Computed values

- cubic AuZn(001) surface (space group P2₁3, #198), 7.5 Å thick film: r²SCAN+SOC work function 4.71 eV
- cubic RbCuH₂ (space group Fd-3m, #227): HSE06 shear modulus (Hill average) 22.77 GPa, Young's modulus (Hill average) 56.96 GPa, Poisson's ratio (Hill average) 0.251, longitudinal speed of sound in a polycrystal 4.055 km/s, transverse speed of sound in a polycrystal 2.339 km/s, elastic Debye temperature 313.1 K
- monoclinic NbW₃S₆Te₂ (space group Cm, #8), V_S[0] defect (site 2 of 6), vs. pure elements, 24 atoms/cell: rVV10 formation energy 3.24 eV
- rhombohedral La₈Ir₃Te₄Se (space group R-3m, #166), Se_Ir[0] defect, 32-site supercell: PBEsol density of states within about 0.4 eV of the Fermi level 0.708 states/eV per atom
- triclinic Mg₂Zn₃S₃O₂ (space group P1, #1): HSE06 elastic Debye temperature 396.3 K
- Ag5Al6 (space group C2/m), (001) surface, 13.3 Å film: r2SCAN surface energy 1.19 J/m²
- tetragonal Ca₃Pd₂ (space group P4/mbm, #127), V_Ca[0] defect (6-fold site), 30-site supercell: vdW-DF3-opt2 density of states within about 0.4 eV of the Fermi level 0.476 states/eV per atom
- tetragonal Au₈Al (space group I4/mmm, #139): BEEF-vdW density of states within about 0.2 eV of the Fermi level 0.305 states/eV per atom
- NaBaGaF6 (space group P312), neutral H interstitial, 27-atom cell, from the pure elements: LDA (remark: doubtful: it includes the strain energy of another functional's geometry) formation energy 2.24 eV
- Pd₆Cu₅Ge, (010)-oriented film, roughly 13 angstroms thick, using the ordered phase's crystallographic axes, outermost copper atoms replaced by nickel: r2SCAN computed band gap 0.00 eV
- tetragonal CuAgB₂S₄ (space group I-4, #82): LDA volume 14.4 Å³ per atom
- tetragonal Rb₅AgO₂S (space group P4/mmm, #123): MACE-MPA-0 (machine-learned potential) volume 32.7 Å³ per atom